Computed values

r2SCAN predicts that Mn₆BeB₂H (Fmmm) has a density of 6.80 g/cm³, an energy above competing phases of 82 meV/atom, a cohesive energy of 3.94 eV/atom and a states at Fermi level of 0.23 per eV per atom.

r2SCAN gives TaBeB (P6̄m2) a density of 11.26 g/cm³, a cohesive energy of 6.71 eV/atom and a states at Fermi level of 0.06 per eV per atom.

r2SCAN+U+rVV10 gives Rb3Fe2Br2Cl7 (C2/m) a density of 3.44 g/cm³.

r2SCAN+U+rVV10 gives CoBr₂·2H₂O (C2/m) a density of 3.48 g/cm³ and an energy above competing phases of -2 meV/atom. As measured, it has a density of 3.388 g/cm³ (single crystal, 298 K, X-ray density, X-ray Weissenberg).

r2SCAN+U gives K₇Mn₇Sb₃O₁₈ (P1̄) a density of 4.55 g/cm³ and an energy above competing phases of 38 meV/atom.

r2SCAN gives cubic gallium nitride a density of 6.11 g/cm³, an energy above competing phases of 7 meV/atom and a cohesive energy of 4.46 eV/atom. In the lab, it shows a density of 6.095 g/cm³ (zincblende). In the lab, GaN (wurtzite, P63mc) shows a cohesive energy of 203 kcal/mol.

r2SCAN predicts that SbO₂F (Pnma) has a density of 5.59 g/cm³ and a cohesive energy of 3.96 eV/atom.

r2SCAN gives KZnAs (P6̄m2) a density of 3.76 g/cm³, an energy above competing phases of 9 meV/atom and a cohesive energy of 2.33 eV/atom.

PBE predicts that MgNiMn₂O₆ (R3) has a density of 4.96 g/cm³, an energy above competing phases of 4 meV/atom and a cohesive energy of 5.03 eV/atom.

r2SCAN+U gives ferric oxide (Fe₂O₃) (Imma) a density of 4.82 g/cm³ and an energy above competing phases of 37 meV/atom. Measurements on Fe2O3 (α (hematite), R-3c) find a density of 5.26 g/cm³.

r2SCAN+rVV10 predicts that TlReOCl₄ (C2/m) has a density of 5.75 g/cm³, an energy above competing phases of 14 meV/atom and a cohesive energy of 3.85 eV/atom.

r2SCAN gives Zr₃Be₅Zn (P6̄m2) a density of 4.98 g/cm³, an energy above competing phases of 48 meV/atom, a cohesive energy of 4.37 eV/atom and a states at Fermi level of 0.57 per eV per atom.

r2SCAN+U predicts that FeRuO₄ (P2₁/c) has a density of 5.81 g/cm³ and an energy above competing phases of -12 meV/atom.

PBE predicts that LaPtSb (P63/mmc) has a density of 9.80 g/cm³, an energy above competing phases of 7 meV/atom, a cohesive energy of 5.33 eV/atom and a states at Fermi level of 0.30 per eV per atom.

r2SCAN gives CaBeGe (P-6m2) a density of 3.46 g/cm³, a cohesive energy of 3.73 eV/atom and a states at Fermi level of 0.338 per eV per atom.

r2SCAN+U gives BiMnVO₅ (P1̄) a density of 5.80 g/cm³ and an energy above competing phases of -26 meV/atom.